Computed values

Within PBEsol ΔSCF on r2SCAN+rVV10 geometries, a surface Hf atom (bonded to 6 O, and to Se of the adsorbate; 1.3 Å below the adsorbate-free surface's top heavy atom; one of 2 alike) beside reacted H2Se (split into HSe (on Hf) and H (on O)) on bare, unpassivated (-111) surface of the monoclinic polymorph of HfO2 (coverage 0.76 × 10¹⁴ cm⁻²) (remark: its lab check passed, but had no case like this; other products may be lower; less sure for a transition metal in a compound) is found to have a Hf 4f7/2 core-level shift with respect to the substrate line of 0.01 eV.